Calculated properties

Q: What does RPA@r2SCAN give for cubic Ti3Zn [Pm-3m, no. 221]?
A: The ΔHf is -0.08 eV/atom.

Q: What does PBEsol give for WAl5 [P6322]?
A: The ΔHf is -0.16 eV/atom.

Task: estimate the SevenNet-0 (machine-learned potential) result for orthorhombic AlCuPd2 [Pmma, no. 51] (2:2 superlattice).
Answer: ΔHf -0.58 eV/atom

Task: estimate the LAK result for monoclinic B2TiV [P2_1/c, no. 14] (2:2 superlattice) (remark: doubtful: it includes the strain energy of another functional's geometry).
Answer: ΔHf -0.86 eV/atom